crystal	space group	case	functional	result	lab value
Al₆GaInP₄As₄	Imm2, orthorhombic	-	PET-OMat-S+D3(BJ) (machine-learned potential)	atomic volume 22.1 Å3/atom	-
CdO	P63/mmc	(10-11) surface, 8.2 Å film	HSE06	calculated band gap 1.53 eV	bulk CdO (Fm-3m): optical gap = 2.5 eV